First-principles data

Calculations on the 8-cation-layer free-standing (100) slab of NaCl-type AlN (Fm-3m) ((2×2) surface cell of 32 Å², 3 H<sub>2</sub>O adsorbed per side) with r2SCAN+rVV10 (remark: not checked against measurements; it may have no barrier to the lower form; only metastable) yield an energy relative to the bulk wurtzite (P63mc) phase and free H2O at 0 K of 138.3 meV per cation and an energy above the lowest structure found for this film of 51 meV per cation.